{"formula": "Na2ZnSiS4", "sg": "I-4", "xc": "r²SCAN", "electron DOS effective mass [m_e]": 0.32, "N_C (300 K) [cm⁻³]": 4.4e+18, "energy of the next conduction band above the lowest one [eV]": 0.41, "effective mass of a hole (m*_h) [m_e]": 2.7, "effective hole mass for density of states calculations [m_e]": 7.3, "valence-band effective DOS at 300 K [cm⁻³]": 5e+20}
{"formula": "GeK2S4Zn", "sg": "I-4", "xc": "r2SCAN+rVV10", "electron DOS effective mass [m_e]": 0.45, "N_C (300 K) [cm⁻³]": 7.7e+18, "energy of the next conduction band above the lowest one [eV]": 1.30, "effective mass of a hole (m*_h) [m_e]": 1.0, "effective hole mass for density of states calculations [m_e]": 1.0, "valence-band effective DOS at 300 K [cm⁻³]": 2.6e+19}
{"formula": "C5H13NO7", "sg": "P21", "xc": "r2SCAN+rVV10", "electron DOS effective mass [m_e]": 5.2, "N_C (300 K) [cm⁻³]": 3e+20, "energy of the next conduction band above the lowest one [eV]": 0.00, "effective mass of a hole (m*_h) [m_e]": 4.3, "effective hole mass for density of states calculations [m_e]": 8.6, "valence-band effective DOS at 300 K [cm⁻³]": 6.3e+20}
{"formula": "NpO8Sc2Y", "sg": "Cmmm", "xc": "r²SCAN", "electron DOS effective mass [m_e]": 27, "N_C (300 K) [cm⁻³]": 3.6e+21, "energy of the next conduction band above the lowest one [eV]": 0.73, "effective mass of a hole (m*_h) [m_e]": 1.3, "effective hole mass for density of states calculations [m_e]": 5.4, "valence-band effective DOS at 300 K [cm⁻³]": 3.1e+20}
{"formula": "CrGe2LiO6", "sg": "C2/c", "xc": "r2SCAN+U", "electron DOS effective mass [m_e]": 2.4, "N_C (300 K) [cm⁻³]": 9.1e+19, "E(next same-spin CB) − E(lowest CB) [eV]": 0.00, "opposite-spin CB edge relative to the overall CB minimum [eV]": 0.42, "effective mass of a hole (m*_h) [m_e]": 7.7, "effective hole mass for density of states calculations [m_e]": 6.8}
{"formula": "BrCl2LiSr", "sg": "P21/m", "xc": "r2SCAN+rVV10", "electron DOS effective mass [m_e]": 0.41, "N_C (300 K) [cm⁻³]": 6.6e+18, "energy of the next conduction band above the lowest one [eV]": 0.30, "effective mass of a hole (m*_h) [m_e]": 3.1, "effective hole mass for density of states calculations [m_e]": 3.4, "valence-band effective DOS at 300 K [cm⁻³]": 1.6e+20}
{"formula": "Tl3Y2PuTe6", "sg": "C2/m", "xc": "r2SCAN+rVV10", "electron DOS effective mass [m_e]": 10, "N_C (300 K) [cm⁻³]": 8.4e+20, "E(next same-spin CB) − E(lowest CB) [eV]": 0.03, "effective mass of a hole (m*_h) [m_e]": 0.43, "effective hole mass for density of states calculations [m_e]": 0.45, "valence-band effective DOS at 300 K [cm⁻³]": 7.4e+18}
{"formula": "BaCuSi2P3", "sg": "P21/m", "xc": "r²SCAN", "electron DOS effective mass [m_e]": 0.56, "N_C (300 K) [cm⁻³]": 1e+19, "energy of the next conduction band above the lowest one [eV]": 0.52, "effective mass of a hole (m*_h) [m_e]": 0.60, "effective hole mass for density of states calculations [m_e]": 0.79, "valence-band effective DOS at 300 K [cm⁻³]": 1.8e+19}
{"formula": "CrFeMg30O32", "sg": "Pmmm", "xc": "r2SCAN+U", "electron DOS effective mass [m_e]": 7.7, "N_C (300 K) [cm⁻³]": 5.3e+20, "E(next same-spin CB) − E(lowest CB) [eV]": 0.00, "opposite-spin CB edge relative to the overall CB minimum [eV]": 0.17, "effective mass of a hole (m*_h) [m_e]": 31, "effective hole mass for density of states calculations [m_e]": 7.5}
{"formula": "Br3InKLi", "sg": "P21/m", "xc": "r2SCAN+rVV10", "electron DOS effective mass [m_e]": 4.5, "N_C (300 K) [cm⁻³]": 2.4e+20, "energy of the next conduction band above the lowest one [eV]": 0.00, "effective mass of a hole (m*_h) [m_e]": 9.3, "effective hole mass for density of states calculations [m_e]": 11, "valence-band effective DOS at 300 K [cm⁻³]": 8.7e+20}
{"formula": "F6NbSn", "sg": "C2/m", "xc": "r²SCAN", "electron DOS effective mass [m_e]": 2.6, "N_C (300 K) [cm⁻³]": 1e+20, "E(next same-spin CB) − E(lowest CB) [eV]": 0.01, "opposite-spin CB edge relative to the overall CB minimum [eV]": 0.45, "effective mass of a hole (m*_h) [m_e]": 7.8, "effective hole mass for density of states calculations [m_e]": 10}
{"formula": "CaINSr", "sg": "R3m", "xc": "r2SCAN+rVV10", "electron DOS effective mass [m_e]": 1.3, "N_C (300 K) [cm⁻³]": 3.8e+19, "energy of the next conduction band above the lowest one [eV]": 1.08, "effective mass of a hole (m*_h) [m_e]": 12, "effective hole mass for density of states calculations [m_e]": 28, "valence-band effective DOS at 300 K [cm⁻³]": 3.6e+21}
{"formula": "Ca4O9Ta2", "sg": "P21/c", "xc": "r²SCAN", "electron DOS effective mass [m_e]": 1.3, "N_C (300 K) [cm⁻³]": 3.7e+19, "energy of the next conduction band above the lowest one [eV]": 0.03, "effective mass of a hole (m*_h) [m_e]": 13, "effective hole mass for density of states calculations [m_e]": 16, "valence-band effective DOS at 300 K [cm⁻³]": 1.6e+21}
{"formula": "BaYCuTe3", "sg": "P21/m", "xc": "r2SCAN+rVV10", "electron DOS effective mass [m_e]": 0.83, "N_C (300 K) [cm⁻³]": 1.9e+19, "energy of the next conduction band above the lowest one [eV]": 0.44, "effective mass of a hole (m*_h) [m_e]": 0.77, "effective hole mass for density of states calculations [m_e]": 1.4, "valence-band effective DOS at 300 K [cm⁻³]": 4e+19}
{"formula": "As2CsRbZn2", "sg": "P-3m1", "xc": "r2SCAN+rVV10", "electron DOS effective mass [m_e]": 0.14, "N_C (300 K) [cm⁻³]": 1.3e+18, "energy of the next conduction band above the lowest one [eV]": 0.54, "effective mass of a hole (m*_h) [m_e]": 0.41, "effective hole mass for density of states calculations [m_e]": 1.2, "valence-band effective DOS at 300 K [cm⁻³]": 3.2e+19}
{"formula": "KO4Os", "sg": "I41/a", "xc": "r²SCAN", "electron DOS effective mass [m_e]": 7.6, "N_C (300 K) [cm⁻³]": 5.3e+20, "E(next same-spin CB) − E(lowest CB) [eV]": 0.26, "effective mass of a hole (m*_h) [m_e]": 21, "effective hole mass for density of states calculations [m_e]": 29, "valence-band effective DOS at 300 K [cm⁻³]": 4e+21}
{"formula": "Mn2O8Pd3", "sg": "C2/m", "xc": "r2SCAN+U", "electron DOS effective mass [m_e]": 3.9, "N_C (300 K) [cm⁻³]": 1.9e+20, "E(next same-spin CB) − E(lowest CB) [eV]": 0.05, "effective mass of a hole (m*_h) [m_e]": 4.8, "effective hole mass for density of states calculations [m_e]": 7.2, "valence-band effective DOS at 300 K [cm⁻³]": 4.8e+20}
{"formula": "Tb2O3", "sg": "P-3m1", "xc": "r²SCAN", "electron DOS effective mass [m_e]": 1.3, "N_C (300 K) [cm⁻³]": 3.5e+19, "energy of the next conduction band above the lowest one [eV]": 1.62, "effective mass of a hole (m*_h) [m_e]": 1.2, "effective hole mass for density of states calculations [m_e]": 1.3, "valence-band effective DOS at 300 K [cm⁻³]": 3.6e+19}
{"formula": "CeClTe", "sg": "P4/nmm", "xc": "r2SCAN+rVV10", "electron DOS effective mass [m_e]": 1.1, "N_C (300 K) [cm⁻³]": 2.7e+19, "E(next same-spin CB) − E(lowest CB) [eV]": 0.05, "effective mass of a hole (m*_h) [m_e]": 4.3, "effective hole mass for density of states calculations [m_e]": 3.6, "valence-band effective DOS at 300 K [cm⁻³]": 1.7e+20}
{"formula": "As4Mg3Si2", "sg": "C2/c", "xc": "r²SCAN", "electron DOS effective mass [m_e]": 0.41, "N_C (300 K) [cm⁻³]": 6.7e+18, "energy of the next conduction band above the lowest one [eV]": 0.30, "effective mass of a hole (m*_h) [m_e]": 0.63, "effective hole mass for density of states calculations [m_e]": 2.3, "valence-band effective DOS at 300 K [cm⁻³]": 8.5e+19}
{"formula": "Cl4KNa2Tl", "sg": "P2/m", "xc": "r2SCAN+rVV10", "electron DOS effective mass [m_e]": 0.98, "N_C (300 K) [cm⁻³]": 2.4e+19, "energy of the next conduction band above the lowest one [eV]": 1.04, "effective mass of a hole (m*_h) [m_e]": 1.6, "effective hole mass for density of states calculations [m_e]": 3.1, "valence-band effective DOS at 300 K [cm⁻³]": 1.4e+20}
{"formula": "AlCoF5", "sg": "C2/m", "xc": "r2SCAN+U", "electron DOS effective mass [m_e]": 40, "N_C (300 K) [cm⁻³]": 6.4e+21, "E(next same-spin CB) − E(lowest CB) [eV]": 0.82, "effective hole mass for density of states calculations [m_e]": 29, "valence-band effective DOS at 300 K [cm⁻³]": 4e+21, "energy offset ΔE to the next same-spin valence band [eV]": 0.18}
{"formula": "CaO2", "sg": "I4/mmm", "xc": "r²SCAN", "electron DOS effective mass [m_e]": 3.0, "N_C (300 K) [cm⁻³]": 1.3e+20, "energy of the next conduction band above the lowest one [eV]": 0.00, "effective mass of a hole (m*_h) [m_e]": 2.2, "effective hole mass for density of states calculations [m_e]": 7.3, "valence-band effective DOS at 300 K [cm⁻³]": 5e+20}
{"formula": "C12H9N3O2S", "sg": "P-1", "xc": "r2SCAN+rVV10", "electron DOS effective mass [m_e]": 7.3, "N_C (300 K) [cm⁻³]": 5e+20, "energy of the next conduction band above the lowest one [eV]": 0.44, "effective mass of a hole (m*_h) [m_e]": 3.0, "effective hole mass for density of states calculations [m_e]": 3.4, "valence-band effective DOS at 300 K [cm⁻³]": 1.6e+20}